Calculated properties

GGA-PBEsol predicts that monoclinic iron palladium platinum telluride (Fe2PdPtTe8) (C2/m) has a lattice constant a of 10.60 Å, a lattice constant b of 7.730 Å, a lattice constant c of 8.559 Å, a density of 8.549 g/cm³, a mean distance to the nearest neighbour of 2.575 Å and a β of the conventional cell of 127.4 °.

GGA-PBEsol gives LiVS2 (C2/m) a lattice constant a of 5.736 Å, a lattice constant b of 3.291 Å, a lattice constant c of 6.112 Å, a density of 3.512 g/cm³, a mean distance to the nearest neighbour of 2.408 Å and a β of the conventional cell of 90.07 °.

r²SCAN gives cubic intermetallic FeIr3 (Pm-3m) a lattice constant a of 3.817 Å, a density of 18.89 g/cm³ and a mean distance to the nearest neighbour of 2.699 Å. Measurements on it find a = 3.792 Å (chengdeite) and a density of 19.3 g/cm³ (chengdeite, X-ray density).

r²SCAN gives TaNbSi3C5 (P3m1) a lattice constant a of 3.186 Å, a lattice constant c of 13.56 Å, a density of 5.823 g/cm³, a mean distance to the nearest neighbour of 1.940 Å, a shortest distance from C to its first shell of neighbours of 1.894 Å and a longest distance from C to its first shell of neighbours of 2.150 Å.

r²SCAN predicts that monoclinic intermetallic Ti3NbFe (C2/m) (under 6 GPa) has a lattice constant a of 15.54 Å, a lattice constant b of 2.963 Å, a lattice constant c of 6.654 Å, a density of 6.495 g/cm³, a mean distance to the nearest neighbour of 2.570 Å and a shortest distance from Fe to its first shell of neighbours of 2.500 Å.

HSE gives monoclinic Cd2Hg2S3Se (Pm) (biaxially strained by -0.75% in the (010) plane) a lattice constant a of 5.930 Å, a lattice constant b of 4.257 Å, a lattice constant c of 8.379 Å, a density of 6.289 g/cm³, a mean distance to the nearest neighbour of 2.565 Å and a shortest distance from Cd to its first shell of neighbours of 2.544 Å.

r²SCAN+rVV10 gives FeC6Ge2N6 (P-3) (remark: doubtful: the cell's symmetry or starting geometry may have kept it from a lower structure) a lattice constant a of 7.202 Å, a lattice constant c of 5.211 Å and a density of 2.534 g/cm³.

r²SCAN gives cubic platinum(II,IV) oxide (Pt3O4) (Pm-3n) a lattice constant a of 5.606 Å, a density of 12.24 g/cm³, a mean distance to the nearest neighbour of 1.982 Å, a shortest distance from O to its first shell of neighbours of 1.982 Å and a longest distance from O to its first shell of neighbours of 1.982 Å. In the lab, it shows a = 5.585 Å (NaxPt3O4 type, X-ray powder diffraction). In the lab, Pt3O4 (cubic) shows a density of 12.3 g/cm³.

r²SCAN+D3(BJ) gives orthorhombic AlB3N4 (Imm2) a lattice constant a of 2.631 Å, a lattice constant b of 13.36 Å, a lattice constant c of 4.689 Å, a density of 2.326 g/cm³ and a mean distance to the nearest neighbour of 1.495 Å.

r²SCAN predicts that rhombohedral Ca4Ni4Si3Ge (R3) (biaxially strained by +3% in the (0001) plane) has a lattice constant a of 8.930 Å, a lattice constant c of 10.32 Å, a density of 3.856 g/cm³, a mean distance to the nearest neighbour of 2.463 Å, a shortest distance from Ca to its first shell of neighbours of 2.866 Å and a longest distance from Ca to its first shell of neighbours of 3.856 Å.

r²SCAN predicts that orthorhombic lead iron tantalate (Pb2FeTaO6) (Pmm2) (remark: not the ground state) has a lattice constant a of 3.961 Å, a lattice constant b of 8.041 Å, a lattice constant c of 4.134 Å, a density of 9.425 g/cm³ and a mean distance to the nearest neighbour of 2.022 Å.

r²SCAN predicts that tetragonal chromium boride (Cr5B3) (I4/mcm) (biaxially strained by -0.75% in the (001) plane) has a lattice constant a of 5.369 Å, a lattice constant c of 9.911 Å, a density of 6.797 g/cm³, a mean distance to the nearest neighbour of 2.068 Å, a shortest distance from B to its first shell of neighbours of 1.794 Å and a longest distance from B to its first shell of neighbours of 2.478 Å. In experiments on unstrained Cr5B3 (Cr5B3 type, I4/mcm), a = 5.46 Å.

r²SCAN gives tetragonal LaCrCl2F4 (I4/mmm) (spin-polarized, FM) a lattice constant a of 5.960 Å, a lattice constant c of 10.34 Å, a density of 3.055 g/cm³ and a mean distance to the nearest neighbour of 2.067 Å.

r²SCAN predicts that tetragonal ytterbium scandium rhodium telluride (YbScRh2Te2) (P-4m2) (biaxially strained by -0.5% in the (001) plane) has a lattice constant a of 4.474 Å, a lattice constant c of 6.420 Å, a density of 8.773 g/cm³, a mean distance to the nearest neighbour of 2.731 Å, a shortest distance from Rh to its first shell of neighbours of 2.682 Å and a longest distance from Rh to its first shell of neighbours of 2.828 Å.

r²SCAN predicts that orthorhombic molybdenum copper boride (MoCu2B4) (Immm) has a lattice constant a of 3.041 Å, a lattice constant b of 3.202 Å, a lattice constant c of 12.79 Å, a density of 7.102 g/cm³, a mean distance to the nearest neighbour of 1.950 Å and a shortest distance from Cu to its first shell of neighbours of 2.156 Å.

rVV10 gives triclinic C14H12N2S4 (P-1) (under 4 GPa) (remark: doubtful) a lattice constant a of 4.151 Å and a lattice constant c of 8.952 Å.